Si substituting for W at the coincidence interface of tetragonal WSi2(110) with Ti-terminated TiN(111), one antisite atom per 0.71 nm², matched at 4:9 surface cells, rotated by 0.2°, TiN strained by 1.2% and 0.4% by RPBE (remark: the same calculation in r2SCAN missed its lab check; an idealized interface, with no sites tried inside the TiN; the conductor would break within itself first) => ΔW_sep per antisite (Rice–Wang), antisite on the TiN fracture surface, negative if embrittling -0.73 eV